Calculated properties

Formula	Space group	Case	Theory	Remark	Result
PoSe3	Im-3m, #229	(001) biaxial strain, ε = +1.5%	r2SCAN	doubtful	strain energy 3.929 meV per atom
Sr2CdGeN	P2_1/m, #11	-3% (001) biaxial strain, out-of-plane dimension fixed	PBEsol	doubtful	strain energy 17.74 meV per atom
Fe3Co2Ni7	C2	-1% biaxial strain in the (001) plane	MEAM (force field)	-	strain energy 2.774 meV per atom; average in-plane stress (tensile positive) -4.057 GPa
Co-Ni-Al compound Co2NiAl	Fm-3m, #225	+1.6% [111] uniaxial strain	PET-OMat-S (machine-learned potential)	-	strain energy 3.077 meV per atom; uniaxial normal stress (compression negative) 5.358 GPa
Zn2PN3	Cmc21	+2% biaxial strain in the (001) plane, other dimensions held	PET-OMAD-S (machine-learned potential)	-	strain energy 11.02 meV per atom; average in-plane stress (tensile positive) 8.094 GPa
Cu4Zr2Te5S	Cm, #8	(001) biaxial strain, ε = +1.5%	PBEsol	-	strain energy 3.044 meV per atom; average in-plane stress (tensile positive) 1.413 GPa
ordered SnS1.5Se0.5	C2/m, #12	(001) biaxial strain, ε = +2%	CHGNet 0.3.0+D3(BJ) (machine-learned potential)	-	strain energy 2.441 meV per atom; average in-plane stress (tensile positive) 0.787 GPa
Np-Co compound NpCo2	Fd-3m, #227	(001) biaxial strain, ε = +0.75%	MACE-MPA-0 (machine-learned potential)	-	strain energy 0.386 meV per atom; average in-plane stress (tensile positive) 0.559 GPa
Zr-Cd-Pb compound Zr5CdPb3	P6_3/mcm, #193	(0001) biaxial strain, ε = -1%	MACE-MPA-0 (machine-learned potential)	-	strain energy 3.652 meV per atom; average in-plane stress (tensile positive) -2.584 GPa
tin tantalum oxide SnTaO3	C2, #5	(100) biaxial strain, ε = +0.8%	r2SCAN	-	strain energy 0.598 meV per atom; average in-plane stress (tensile positive) 0.633 GPa
NbWMn4	P-3m1	+3% biaxial strain in the (0001) plane	PBEsol	-	strain energy 31.60 meV per atom; average in-plane stress (tensile positive) 13.27 GPa
orthorhombic CaZrO3	-	-1.6% [010] uniaxial strain	PET-OMAD-S (machine-learned potential)	-	strain energy 2.521 meV per atom; uniaxial normal stress (compression negative) -3.985 GPa